Relaxed structures from a DFT study of interstitial C at the C core of the basal 90° Shockley partial in SiC (P63mc)

They can include metastable forms and reference structures, such as a clean host or a free molecule. Learned potentials proposed many of the starting structures, and made any amorphous part.

The defect in the dipole's cell (C449Si448), relaxed in r2SCAN:
897
Lattice="19.5304 -20.1947 -1.4829 17.7455 20.1947 1.5496 0 0 12.3107" pbc="T T T"
C 19.084 -17.973 -0.012
Si 20.879 -17.345 -0.004
C 20.969 -15.451 0.011
C 15.681 -15.428 -0.005
Si 17.454 -14.806 0.005
Si 22.761 -14.821 0.021
C 17.496 -12.913 0.021
C 22.807 -12.917 0.036
Si 15.734 -12.284 0.018
Si 21.035 -12.286 0.031
C 10.429 -10.412 0.028
C 15.739 -10.407 0.032
C 21.051 -10.392 0.042
Si 13.967 -9.791 0.033
Si 19.273 -9.765 0.04
C 8.654 -7.939 0.023
C 13.954 -7.918 0.048
Si 10.427 -7.351 0.045
Si 15.712 -7.281 0.048
C 31.811 -5.321 0.033
Si 12.191 -4.886 0.049
Si 6.938 -4.835 0.026
Si 28.181 -4.577 0.036
C 6.999 -2.968 0.027
C 33.73 -2.816 0.007
C 28.17 -2.603 0.002
Si 5.309 -2.245 -0.03
Si 31.962 -2.153 -0.014
Si 13.576 0.233 0.044
Si 26.379 -12.306 0.053
C 26.396 -10.391 0.056
Si 24.617 -9.744 0.052
C 19.257 -7.87 0.052
C 24.618 -7.829 0.062
C 29.972 -7.829 0.053
Si 21.028 -7.234 0.059
Si 26.401 -7.177 0.065
C 10.434 -5.499 0.07
C 15.675 -5.403 0.06
C 20.98 -5.343 0.074
C 26.387 -5.256 0.077
Si 17.42 -4.745 0.067
Si 22.748 -4.694 0.085
C 12.203 -3.054 0.051
C 17.326 -2.854 0.078
C 22.634 -2.8 0.111
Si 15.544 -2.25 0.073
Si 20.811 -2.19 0.098
Si 26.23 -2.075 0.126
C 15.36 -0.362 0.073
C 20.591 -0.307 0.115
Si 18.788 0.316 0.094
Si 10.519 -2.388 0.182
Si 24.05 0.371 0.182
C 25.843 -0.22 0.292
C 11.017 -0.56 0.621
C 29.615 -0.196 1.305
C 12.542 -0.53 1.392
C 8.072 -0.4 1.391
Si 31.403 0.383 1.432
Si 18.229 -17.336 1.527
C 18.317 -15.445 1.542
Si 14.826 -14.781 1.536
C 4.414 -2.873 1.507
C 30.996 -2.762 1.537
Si 7.892 -2.305 1.523
Si 2.688 -2.213 1.496
Si 34.661 -2.189 1.542
Si 29.207 -2.053 1.502
C 2.857 -0.316 1.468
C 34.864 -0.296 1.505
Si 4.65 0.303 1.457
Si 36.663 0.33 1.526
C 4.888 2.194 1.483
C 31.576 2.272 1.505
Si 6.723 2.801 1.495
Si 33.349 2.878 1.524
Si 28.16 3.022 1.526
C 6.791 4.699 1.521
C 28.173 4.871 1.543
Si 29.942 5.45 1.544
C 12.202 9.769 1.548
Si 10.427 10.434 1.543
C 15.799 12.303 1.536
C 21.103 12.289 1.55
Si 17.583 12.928 1.538
Si 12.241 12.97 1.531
C 17.642 14.822 1.523
C 22.912 14.775 1.546
Si 14.097 15.48 1.514
Si 19.432 15.453 1.526
C 19.545 17.35 1.504
Si 17.799 17.993 1.495
C 23.636 -15.461 1.561
Si 20.098 -14.813 1.551
C 14.853 -12.899 1.554
C 20.146 -12.914 1.566
C 25.478 -12.932 1.589
Si 13.088 -12.276 1.554
Si 18.379 -12.288 1.563
Si 23.703 -12.288 1.579
C 13.087 -10.41 1.569
C 18.39 -10.4 1.575
C 23.722 -10.385 1.588
Si 11.314 -9.805 1.57
Si 16.617 -9.776 1.575
Si 21.941 -9.754 1.585
Si 27.289 -9.745 1.597
C 11.308 -7.943 1.582
C 16.599 -7.889 1.588
C 21.932 -7.851 1.596
C 27.297 -7.817 1.601
Si 7.777 -7.334 1.56
Si 13.068 -7.317 1.592
Si 18.362 -7.252 1.593
Si 23.71 -7.209 1.603
Si 29.08 -7.172 1.59
C 7.797 -5.475 1.557
C 13.046 -5.451 1.61
C 18.313 -5.366 1.607
C 23.673 -5.31 1.619
C 29.094 -5.238 1.578
Si 9.555 -4.871 1.599
Si 14.787 -4.791 1.601
Si 20.069 -4.719 1.615
Si 30.924 -4.663 1.568
Si 25.451 -4.645 1.626
C 9.581 -3.009 1.639
C 14.716 -2.91 1.608
C 19.955 -2.826 1.634
Si 12.946 -2.358 1.583
Si 18.151 -2.211 1.625
C 17.94 -0.326 1.635
Si 16.127 0.291 1.623
C 10.318 2.076 1.638
C 15.935 2.184 1.606
C 21.25 2.229 1.626
C 26.425 2.392 1.634
Si 12.214 2.683 1.591
Si 17.697 2.829 1.609
Si 22.986 2.88 1.633
C 12.191 4.618 1.573
C 17.607 4.717 1.592
C 22.918 4.765 1.605
Si 8.603 5.294 1.559
Si 13.989 5.296 1.579
Si 19.373 5.362 1.596
Si 24.66 5.437 1.595
C 8.625 7.223 1.552
C 13.976 7.214 1.567
C 19.335 7.256 1.58
C 24.641 7.308 1.58
C 29.95 7.319 1.562
Si 12.193 7.852 1.56
Si 17.552 7.872 1.573
Si 22.868 7.902 1.581
Si 28.177 7.924 1.566
C 17.548 9.765 1.559
C 22.858 9.776 1.57
Si 15.773 10.4 1.551
Si 21.089 10.401 1.563
Si 26.399 10.39 1.574
Si 22.875 12.898 1.556
C 25.359 -2.746 1.661
Si 23.498 -2.156 1.656
C 23.227 -0.278 1.706
Si 21.429 0.338 1.659
Si 9.823 0.213 1.786
Si 26.623 0.547 1.874
Si 28.827 0.549 2.807
Si 7.251 0.241 2.932
C 7.008 -2.956 3.05
Si 5.305 -2.252 3.041
C 5.469 -0.351 2.993
C 32.227 -0.266 2.986
Si 2.025 0.323 3.014
Si 34.023 0.345 3.038
C 7.587 2.132 3.048
C 2.209 2.215 3.021
C 29.001 2.395 3.044
Si 4.019 2.838 3.027
C 16.887 17.36 3.039
C 19.082 -17.972 3.068
Si 20.875 -17.343 3.077
C 15.68 -15.428 3.073
C 20.967 -15.449 3.09
Si 17.453 -14.805 3.082
Si 22.758 -14.818 3.1
C 17.495 -12.913 3.098
C 22.806 -12.914 3.114
Si 15.733 -12.283 3.096
Si 21.034 -12.285 3.109
Si 26.379 -12.303 3.132
C 10.428 -10.412 3.105
C 15.737 -10.406 3.11
C 21.051 -10.391 3.12
C 26.396 -10.389 3.133
Si 13.966 -9.789 3.111
Si 19.273 -9.765 3.118
Si 24.617 -9.743 3.13
C 8.653 -7.941 3.101
C 13.952 -7.914 3.127
C 19.258 -7.87 3.129
C 24.618 -7.828 3.14
C 29.972 -7.828 3.13
Si 10.424 -7.341 3.117
Si 15.708 -7.275 3.129
Si 21.029 -7.233 3.136
Si 26.401 -7.177 3.143
C 10.416 -5.483 3.135
C 15.665 -5.395 3.144
C 31.812 -5.321 3.11
Si 6.939 -4.831 3.078
Si 12.149 -4.817 3.139
Si 17.409 -4.738 3.146
Si 28.182 -4.577 3.114
C 12.093 -2.919 3.146
C 33.73 -2.816 3.085
C 28.171 -2.603 3.079
Si 15.494 -2.239 3.149
Si 31.963 -2.153 3.064
C 15.186 -0.36 3.118
Si 13.277 0.226 3.088
C 13.183 2.123 3.121
C 18.606 2.21 3.149
C 34.192 2.235 3.062
Si 14.983 2.783 3.127
Si 30.759 2.942 3.051
C 9.489 4.642 3.126
C 14.911 4.681 3.12
C 20.272 4.737 3.138
C 25.541 4.837 3.134
C 30.805 4.815 3.078
Si 11.296 5.278 3.113
Si 16.692 5.336 3.124
Si 5.908 5.35 3.061
Si 22.027 5.385 3.139
Si 27.296 5.47 3.093
C 11.3 7.207 3.099
C 16.66 7.238 3.112
C 21.994 7.272 3.122
C 27.292 7.331 3.103
Si 9.521 7.862 3.093
Si 14.873 7.857 3.103
Si 20.216 7.884 3.117
Si 25.518 7.92 3.116
C 9.534 9.786 3.083
C 14.877 9.76 3.09
C 20.207 9.769 3.103
C 25.513 9.782 3.114
Si 13.101 10.408 3.085
Si 18.436 10.4 3.095
Si 23.74 10.397 3.108
C 13.125 12.322 3.072
C 18.457 12.297 3.08
C 23.747 12.273 3.098
Si 14.918 12.939 3.071
Si 20.233 12.92 3.085
C 14.973 14.836 3.056
C 20.285 14.808 3.071
Si 22.064 15.427 3.078
Si 16.775 15.461 3.058
C 20.981 -5.342 3.151
C 26.388 -5.256 3.154
Si 22.748 -4.693 3.162
C 17.295 -2.844 3.157
C 22.634 -2.8 3.189
Si 10.314 -2.362 3.229
Si 20.81 -2.189 3.175
Si 26.231 -2.075 3.203
C 20.59 -0.305 3.191
Si 18.785 0.318 3.166
C 23.865 2.262 3.179
Si 9.459 2.723 3.162
Si 20.356 2.851 3.158
Si 25.566 2.974 3.17
Si 24.053 0.372 3.259
C 25.845 -0.219 3.37
C 9.734 -0.543 3.56
C 8.214 -0.546 4.279
C 29.615 -0.196 4.383
Si 4.678 0.304 4.544
Si 31.403 0.383 4.51
Si 18.227 -17.334 4.606
C 23.635 -15.457 4.638
C 18.316 -15.443 4.621
Si 14.825 -14.78 4.614
Si 20.097 -14.811 4.63
C 14.852 -12.898 4.632
C 20.145 -12.913 4.644
Si 13.087 -12.275 4.632
Si 18.378 -12.287 4.641
C 13.086 -10.41 4.645
Si 11.313 -9.801 4.645
Si 7.771 -7.335 4.635
C 7.786 -5.476 4.629
Si 30.924 -4.663 4.646
C 4.426 -2.874 4.588
C 30.996 -2.762 4.614
Si 7.873 -2.381 4.587
Si 2.697 -2.213 4.578
Si 34.66 -2.189 4.622
Si 29.207 -2.053 4.58
C 2.875 -0.316 4.555
C 34.861 -0.295 4.586
Si 36.659 0.331 4.61
C 4.889 2.197 4.568
C 31.576 2.272 4.583
Si 6.723 2.799 4.583
Si 33.349 2.878 4.602
Si 28.16 3.022 4.604
C 6.791 4.701 4.604
C 28.173 4.871 4.621
Si 29.942 5.45 4.621
C 8.624 7.228 4.637
C 13.984 7.227 4.645
C 29.95 7.319 4.64
Si 12.196 7.854 4.637
Si 17.552 7.872 4.649
Si 28.177 7.924 4.644
C 12.202 9.77 4.625
C 17.547 9.765 4.635
C 22.857 9.774 4.648
Si 10.427 10.435 4.621
Si 15.772 10.399 4.627
Si 21.089 10.401 4.64
C 15.798 12.303 4.613
C 21.102 12.288 4.627
Si 17.582 12.928 4.616
Si 22.875 12.897 4.633
Si 12.241 12.97 4.608
C 17.64 14.821 4.602
C 22.912 14.774 4.621
Si 14.097 15.48 4.592
Si 19.43 15.451 4.607
C 19.54 17.348 4.59
Si 17.795 17.993 4.579
C 17.972 19.889 4.556
C 25.475 -12.926 4.665
Si 23.702 -12.285 4.657
C 18.389 -10.4 4.653
C 23.722 -10.383 4.666
Si 16.616 -9.774 4.651
Si 21.941 -9.753 4.662
Si 27.29 -9.744 4.675
C 11.305 -7.937 4.655
C 16.599 -7.888 4.664
C 21.933 -7.851 4.673
C 27.297 -7.817 4.679
Si 13.062 -7.302 4.66
Si 18.362 -7.251 4.669
Si 23.711 -7.209 4.68
Si 29.08 -7.172 4.668
C 13.03 -5.427 4.674
C 18.311 -5.363 4.681
C 23.673 -5.31 4.696
C 29.094 -5.238 4.655
Si 9.551 -4.897 4.686
Si 14.767 -4.764 4.678
Si 20.067 -4.717 4.69
Si 25.452 -4.645 4.703
C 9.563 -3.063 4.747
C 14.664 -2.871 4.689
C 19.95 -2.824 4.706
C 25.359 -2.745 4.738
Si 12.874 -2.271 4.702
Si 18.143 -2.208 4.692
Si 23.499 -2.156 4.732
C 12.534 -0.392 4.727
C 17.915 -0.323 4.685
Si 16.084 0.293 4.662
Si 21.43 0.339 4.732
C 10.472 2.1 4.717
C 15.92 2.186 4.666
C 21.25 2.23 4.701
C 26.425 2.393 4.711
Si 12.275 2.752 4.677
Si 17.69 2.827 4.677
Si 22.986 2.88 4.71
C 12.222 4.658 4.654
C 17.605 4.717 4.667
C 22.918 4.765 4.682
Si 8.603 5.301 4.652
Si 14.006 5.316 4.657
Si 19.372 5.362 4.671
Si 24.66 5.437 4.672
C 19.334 7.255 4.657
C 24.641 7.308 4.658
Si 22.867 7.901 4.659
Si 26.399 10.39 4.653
C 23.228 -0.278 4.782
Si 10.659 0.205 4.932
Si 26.623 0.547 4.952
Si 7.466 0.226 5.913
Si 28.827 0.549 5.885
C 5.597 -0.349 6.03
C 19.082 -17.971 6.145
C 7.018 -2.966 6.146
Si 5.332 -2.245 6.115
Si 31.962 -2.153 6.142
C 32.225 -0.266 6.064
Si 2.037 0.324 6.093
Si 34.02 0.346 6.117
C 7.652 2.128 6.1
C 2.208 2.218 6.099
C 34.19 2.236 6.14
C 29.001 2.395 6.122
Si 4.016 2.84 6.103
Si 30.759 2.942 6.129
Si 5.907 5.36 6.135
C 13.125 12.323 6.15
Si 14.918 12.939 6.149
C 14.973 14.836 6.135
C 20.288 14.808 6.15
Si 16.775 15.461 6.138
C 16.886 17.359 6.121
Si 20.875 -17.341 6.153
C 15.68 -15.428 6.151
C 20.967 -15.448 6.168
Si 17.453 -14.804 6.16
Si 22.758 -14.818 6.177
C 17.494 -12.912 6.176
C 22.806 -12.914 6.192
Si 15.732 -12.282 6.174
Si 21.034 -12.285 6.187
Si 26.382 -12.306 6.209
C 10.428 -10.409 6.182
C 15.736 -10.404 6.186
C 21.051 -10.391 6.198
C 26.397 -10.391 6.211
Si 13.965 -9.786 6.184
Si 19.273 -9.765 6.194
Si 24.618 -9.744 6.208
C 8.652 -7.939 6.178
C 13.95 -7.91 6.194
C 19.259 -7.869 6.205
C 24.618 -7.828 6.217
C 29.973 -7.826 6.208
Si 10.426 -7.349 6.198
Si 15.707 -7.271 6.201
Si 21.029 -7.233 6.213
Si 26.401 -7.176 6.22
C 10.423 -5.499 6.22
C 15.664 -5.388 6.211
C 20.981 -5.342 6.226
C 26.388 -5.256 6.232
C 31.811 -5.321 6.188
Si 6.942 -4.837 6.163
Si 12.155 -4.826 6.22
Si 17.411 -4.737 6.218
Si 22.748 -4.693 6.238
Si 28.182 -4.577 6.191
C 12.104 -2.942 6.245
C 17.303 -2.845 6.228
C 33.729 -2.816 6.164
C 28.171 -2.603 6.157
Si 15.511 -2.232 6.221
Si 20.81 -2.189 6.247
C 15.286 -0.346 6.215
Si 13.47 0.268 6.216
Si 18.779 0.319 6.227
C 13.24 2.161 6.214
C 18.603 2.211 6.219
Si 9.528 2.696 6.231
Si 15.015 2.81 6.21
Si 20.355 2.851 6.232
Si 25.566 2.975 6.248
C 9.514 4.63 6.199
C 14.93 4.702 6.199
C 20.272 4.738 6.215
C 25.541 4.837 6.212
C 30.805 4.815 6.156
Si 11.31 5.29 6.193
Si 16.704 5.347 6.203
Si 22.027 5.385 6.216
Si 27.296 5.47 6.17
C 11.304 7.214 6.178
C 16.667 7.246 6.19
C 21.994 7.272 6.2
C 27.292 7.331 6.181
Si 9.524 7.867 6.173
Si 14.88 7.865 6.182
Si 20.217 7.884 6.194
Si 25.518 7.92 6.194
C 9.535 9.789 6.162
C 14.879 9.765 6.168
C 20.207 9.769 6.181
C 25.512 9.782 6.192
Si 13.102 10.41 6.162
Si 18.436 10.401 6.172
Si 23.739 10.395 6.186
C 18.457 12.297 6.158
C 23.744 12.27 6.175
Si 20.234 12.92 6.162
Si 22.069 15.426 6.156
C 22.634 -2.799 6.263
Si 10.341 -2.397 6.312
Si 26.231 -2.075 6.281
C 20.586 -0.305 6.258
Si 24.052 0.372 6.336
C 23.865 2.263 6.256
C 25.844 -0.219 6.447
C 9.923 -0.56 6.615
C 8.343 -0.535 7.318
C 29.613 -0.196 7.461
C 2.917 -0.313 7.617
Si 4.75 0.304 7.591
Si 31.401 0.384 7.588
C 4.905 2.199 7.628
Si 6.731 2.816 7.629
C 17.98 19.89 7.635
Si 18.227 -17.334 7.683
C 23.639 -15.462 7.712
C 18.316 -15.443 7.698
Si 14.825 -14.78 7.692
Si 20.097 -14.811 7.707
C 14.852 -12.899 7.709
C 20.145 -12.913 7.722
C 25.477 -12.931 7.741
Si 13.087 -12.275 7.708
Si 18.378 -12.287 7.718
Si 23.703 -12.287 7.734
C 13.087 -10.41 7.721
C 18.389 -10.4 7.73
C 23.723 -10.384 7.743
Si 11.314 -9.803 7.725
Si 16.616 -9.775 7.727
Si 21.941 -9.754 7.74
C 11.308 -7.939 7.737
C 16.599 -7.887 7.737
Si 7.773 -7.334 7.715
Si 13.068 -7.312 7.735
Si 18.362 -7.251 7.744
Si 29.08 -7.172 7.746
C 7.793 -5.476 7.712
C 13.046 -5.444 7.746
C 29.093 -5.237 7.733
Si 30.923 -4.663 7.724
C 4.444 -2.865 7.664
C 30.995 -2.762 7.692
Si 7.92 -2.357 7.667
Si 2.713 -2.21 7.652
Si 34.661 -2.189 7.698
Si 29.207 -2.052 7.658
C 34.862 -0.295 7.662
Si 16.155 0.3 7.747
Si 36.66 0.332 7.685
C 15.945 2.194 7.75
C 31.575 2.272 7.661
Si 33.348 2.879 7.68
Si 28.16 3.022 7.682
C 6.798 4.711 7.664
C 12.237 4.67 7.735
C 17.614 4.723 7.746
C 28.172 4.87 7.698
Si 8.617 5.289 7.725
Si 14.019 5.327 7.736
Si 19.377 5.365 7.75
Si 24.66 5.437 7.75
Si 29.942 5.45 7.699
C 8.629 7.223 7.712
C 13.989 7.234 7.723
C 19.338 7.258 7.735
C 24.641 7.308 7.736
C 29.949 7.319 7.717
Si 12.199 7.858 7.716
Si 17.556 7.877 7.728
Si 22.867 7.901 7.737
Si 28.177 7.926 7.721
C 12.204 9.773 7.704
C 17.549 9.768 7.714
C 22.857 9.774 7.726
Si 10.428 10.437 7.699
Si 15.774 10.402 7.706
Si 21.089 10.401 7.719
Si 26.398 10.39 7.73
C 15.799 12.305 7.691
C 21.103 12.288 7.705
Si 17.584 12.929 7.694
Si 22.875 12.896 7.711
Si 12.241 12.97 7.687
C 17.643 14.821 7.68
C 22.915 14.772 7.701
Si 14.096 15.48 7.67
Si 19.434 15.452 7.685
C 19.547 17.349 7.669
Si 17.8 17.993 7.657
Si 27.29 -9.744 7.752
C 21.933 -7.851 7.75
C 27.297 -7.817 7.757
Si 23.711 -7.209 7.758
C 18.314 -5.365 7.754
C 23.673 -5.31 7.773
Si 9.56 -4.905 7.767
Si 14.781 -4.771 7.753
Si 20.071 -4.719 7.766
Si 25.451 -4.645 7.78
C 9.591 -3.074 7.837
C 14.702 -2.88 7.763
C 19.959 -2.826 7.781
C 25.358 -2.745 7.815
Si 12.929 -2.284 7.773
Si 18.157 -2.209 7.766
Si 23.497 -2.156 7.808
C 12.712 -0.395 7.777
C 17.956 -0.324 7.766
Si 21.426 0.338 7.806
C 10.524 2.074 7.798
C 21.247 2.23 7.778
C 26.424 2.392 7.789
Si 12.312 2.772 7.763
Si 17.705 2.834 7.758
Si 22.984 2.879 7.787
C 22.918 4.765 7.759
C 23.225 -0.278 7.857
Si 10.915 0.19 7.954
Si 26.621 0.547 8.031
Si 7.531 0.359 8.993
Si 28.826 0.549 8.964
C 5.632 -0.338 9.104
C 32.225 -0.266 9.142
C 19.084 -17.972 9.22
Si 20.879 -17.344 9.227
C 15.68 -15.428 9.228
C 20.969 -15.45 9.244
Si 17.454 -14.805 9.238
Si 6.955 -4.82 9.242
C 7.052 -2.934 9.236
C 33.729 -2.816 9.241
C 28.17 -2.603 9.235
Si 5.354 -2.23 9.192
Si 31.962 -2.153 9.219
Si 2.05 0.324 9.153
Si 34.021 0.346 9.193
C 2.215 2.217 9.169
C 7.615 2.216 9.168
C 34.19 2.236 9.218
C 29 2.395 9.2
Si 4.026 2.835 9.171
Si 30.759 2.942 9.207
C 30.805 4.815 9.233
Si 5.911 5.352 9.209
Si 27.296 5.47 9.248
Si 9.525 7.867 9.248
C 9.535 9.79 9.239
C 14.88 9.767 9.247
Si 13.102 10.411 9.241
C 13.125 12.323 9.228
C 18.459 12.299 9.237
Si 14.919 12.939 9.228
Si 20.237 12.922 9.241
C 14.974 14.836 9.212
C 20.294 14.811 9.228
Si 22.077 15.433 9.233
Si 16.775 15.462 9.215
C 16.887 17.359 9.197
Si 22.761 -14.821 9.252
C 17.495 -12.913 9.254
C 22.807 -12.916 9.268
Si 15.734 -12.284 9.251
Si 21.036 -12.286 9.264
Si 26.38 -12.307 9.285
C 10.428 -10.411 9.261
C 15.739 -10.407 9.263
C 21.052 -10.392 9.275
C 26.396 -10.391 9.288
Si 13.968 -9.792 9.261
Si 19.273 -9.765 9.272
Si 24.617 -9.744 9.285
C 8.655 -7.935 9.258
C 13.956 -7.92 9.27
C 19.258 -7.87 9.282
C 24.618 -7.829 9.295
C 29.972 -7.827 9.286
Si 10.429 -7.346 9.281
Si 15.712 -7.277 9.277
Si 21.029 -7.234 9.29
Si 26.401 -7.177 9.298
C 10.434 -5.491 9.307
C 15.675 -5.397 9.286
C 20.981 -5.343 9.304
C 26.387 -5.256 9.31
C 31.811 -5.321 9.266
Si 12.186 -4.853 9.294
Si 17.42 -4.742 9.295
Si 22.748 -4.694 9.316
Si 28.181 -4.577 9.269
C 12.173 -2.987 9.313
C 17.325 -2.85 9.305
C 22.636 -2.8 9.342
Si 15.544 -2.237 9.296
Si 20.813 -2.19 9.326
C 15.357 -0.349 9.291
C 20.595 -0.307 9.34
Si 13.564 0.267 9.284
Si 18.796 0.318 9.313
C 13.266 2.159 9.298
C 18.607 2.211 9.303
C 23.863 2.262 9.334
Si 9.533 2.644 9.308
Si 15.034 2.815 9.293
Si 20.357 2.851 9.313
Si 25.565 2.974 9.325
C 9.524 4.613 9.273
C 14.938 4.706 9.278
C 20.274 4.738 9.294
C 25.541 4.836 9.29
Si 11.311 5.289 9.27
Si 16.71 5.351 9.282
Si 22.028 5.386 9.295
C 11.305 7.215 9.256
C 16.67 7.249 9.268
C 21.994 7.273 9.279
C 27.292 7.331 9.258
Si 14.882 7.868 9.261
Si 20.218 7.886 9.273
Si 25.518 7.921 9.272
C 20.208 9.77 9.26
C 25.512 9.783 9.27
Si 18.437 10.402 9.252
Si 23.739 10.396 9.264
C 23.746 12.271 9.254
Si 10.433 -2.446 9.38
Si 26.229 -2.075 9.359
Si 24.048 0.371 9.413
C 25.841 -0.22 9.525
C 10.327 -0.604 9.552
C 9.057 -0.082 9.93
C 29.614 -0.196 10.539
C 4.44 -2.862 10.733
Si 2.707 -2.21 10.722
Si 29.207 -2.052 10.736
C 2.904 -0.314 10.684
C 34.864 -0.295 10.737
Si 4.727 0.302 10.662
Si 31.402 0.384 10.666
C 4.899 2.195 10.708
C 31.576 2.272 10.739
Si 6.721 2.811 10.712
C 6.793 4.708 10.75
Si 14.096 15.481 10.747
C 19.549 17.35 10.74
Si 17.803 17.994 10.73
C 17.988 19.89 10.703
Si 18.23 -17.336 10.759
C 23.638 -15.463 10.791
C 18.318 -15.445 10.775
Si 14.826 -14.781 10.769
Si 20.099 -14.813 10.784
C 14.853 -12.899 10.787
C 20.146 -12.915 10.799
C 25.477 -12.931 10.821
Si 13.088 -12.276 10.787
Si 18.379 -12.288 10.796
Si 23.703 -12.288 10.812
C 13.089 -10.41 10.8
C 18.39 -10.401 10.808
C 23.722 -10.385 10.821
Si 11.314 -9.806 10.802
Si 16.617 -9.777 10.805
Si 21.941 -9.754 10.818
Si 27.289 -9.745 10.83
C 11.31 -7.944 10.816
C 16.6 -7.89 10.816
C 21.932 -7.851 10.829
C 27.297 -7.818 10.834
Si 7.779 -7.322 10.793
Si 13.076 -7.329 10.812
Si 18.363 -7.253 10.823
Si 23.71 -7.209 10.836
Si 29.08 -7.172 10.823
C 7.803 -5.453 10.796
C 13.063 -5.472 10.821
C 18.316 -5.367 10.835
C 29.093 -5.238 10.811
Si 14.795 -4.787 10.83
Si 20.072 -4.72 10.846
Si 30.923 -4.663 10.801
C 14.739 -2.899 10.837
C 30.995 -2.762 10.77
Si 7.899 -2.418 10.831
Si 12.978 -2.319 10.84
Si 18.163 -2.213 10.85
Si 34.661 -2.189 10.774
C 8.054 -0.577 10.763
C 12.836 -0.422 10.818
Si 16.172 0.296 10.838
Si 36.663 0.331 10.756
C 15.944 2.189 10.839
Si 12.325 2.774 10.839
Si 17.705 2.833 10.842
Si 33.348 2.879 10.757
Si 28.159 3.022 10.759
C 12.239 4.67 10.812
C 17.612 4.722 10.826
C 22.918 4.764 10.838
C 28.172 4.871 10.776
Si 8.61 5.293 10.784
Si 14.019 5.326 10.813
Si 19.377 5.364 10.83
Si 24.66 5.437 10.828
Si 29.942 5.45 10.776
C 8.626 7.225 10.783
C 13.989 7.233 10.8
C 19.337 7.258 10.814
C 24.641 7.308 10.814
C 29.95 7.319 10.795
Si 12.198 7.856 10.794
Si 17.555 7.876 10.807
Si 22.868 7.902 10.815
Si 28.177 7.925 10.798
C 12.203 9.772 10.782
C 17.549 9.768 10.793
C 22.859 9.776 10.805
Si 10.428 10.436 10.777
Si 15.773 10.401 10.786
Si 21.091 10.403 10.797
Si 26.399 10.392 10.809
C 15.799 12.304 10.77
C 21.107 12.292 10.783
Si 17.584 12.929 10.772
Si 22.88 12.903 10.789
Si 12.241 12.97 10.764
C 17.644 14.822 10.757
C 22.925 14.784 10.778
Si 19.435 15.453 10.76
C 23.672 -5.31 10.851
Si 9.578 -4.877 10.857
Si 25.451 -4.645 10.859
C 9.627 -3.008 10.934
C 19.963 -2.828 10.863
C 25.358 -2.745 10.894
Si 23.497 -2.157 10.888
C 17.968 -0.327 10.854
C 23.225 -0.279 10.938
Si 21.427 0.337 10.89
C 10.546 2.068 10.896
C 21.248 2.229 10.858
C 26.424 2.392 10.867
Si 22.985 2.879 10.866
Si 11.097 0.194 11.104
Si 26.621 0.547 11.107
Si 28.826 0.549 12.041
C 5.491 -0.347 12.232
C 32.227 -0.266 12.219
Si 2.038 0.322 12.229
Si 7.271 0.28 12.201
C 2.213 2.214 12.248
C 7.609 2.153 12.245
Si 34.023 0.345 12.27
C 34.192 2.236 12.295
C 29 2.395 12.277
Si 4.021 2.834 12.251
Si 30.759 2.942 12.284
C 9.5 4.633 12.333
C 30.805 4.815 12.311
Si 11.3 5.282 12.343
Si 5.909 5.352 12.289
Si 27.296 5.47 12.326
C 11.301 7.209 12.332
C 16.665 7.243 12.346
C 27.292 7.331 12.336
Si 9.522 7.863 12.323
Si 14.876 7.86 12.341
Si 25.518 7.92 12.349
C 9.534 9.787 12.316
C 14.878 9.762 12.327
C 20.208 9.77 12.337
C 25.513 9.783 12.347
Si 13.101 10.409 12.319
Si 18.437 10.402 12.33
Si 23.742 10.4 12.342
C 13.125 12.322 12.306
C 18.459 12.298 12.314
C 23.75 12.278 12.332
Si 14.918 12.939 12.305
Si 20.237 12.923 12.318
C 14.974 14.836 12.289
C 20.293 14.812 12.304
Si 22.076 15.434 12.309
Si 16.775 15.462 12.291
C 16.887 17.359 12.271
C 13.241 2.124 12.383
C 18.607 2.209 12.386
C 23.864 2.262 12.412
Si 9.488 2.706 12.353
Si 15.015 2.802 12.378
Si 20.357 2.85 12.393
Si 25.566 2.974 12.403
C 14.925 4.693 12.357
C 20.273 4.737 12.373
C 25.541 4.836 12.368
Si 16.701 5.344 12.361
Si 22.028 5.385 12.373
C 21.994 7.272 12.356
Si 20.217 7.885 12.351
C 17.981 19.889 13.778
